First-principles data

θ-tantalum nitride, substitutional zinc impurity at the tantalum site / RPBE (remark: not checked against measurements) / trace of the relaxation volume tensor 0.1 Å^3 / on-site magnetic moment of the solute 0.0 Bohr magnetons / total magnetization change on defect formation 0.0 Bohr magnetons / dE_f/dε for biaxial strain in the (001) plane, tension positive -55 meV/% / strain coefficient of the formation energy for uniaxial stress along [100], tension positive -19 meV/%
dissociative electron attachment to gas-phase TiCl2(OH) yielding TiCl(OH)⁻ + Cl / r2SCAN-D4//ωB97X-D3(BJ) (remark: not checked against measurements) / 0 K thermochemical threshold energy 4.16 eV